Simulation summary

Q: What does PET-OMat-S (machine-learned potential) give for Rh3Al2In (P4/mmm)?
A: The c44 is 79.75 GPa, the Poisson's ratio (Voigt–Reuss–Hill average) is 0.305, the aggregate compressional wave velocity V_P is 5.475 km/s, the polycrystalline shear wave velocity is 2.900 km/s and the elastic Debye temperature θ_D is 393.9 K.

Task: estimate the DD-r2SCANH result for gamma-magnesium orthogermanate ((001) plane strained biaxially by -2%).
Answer: computed band gap 7.28 eV
Experiment gives Mg2GeO4 (spinel, Fd-3m) an optical gap of 5.1 eV (film, spectroscopic ellipsometry).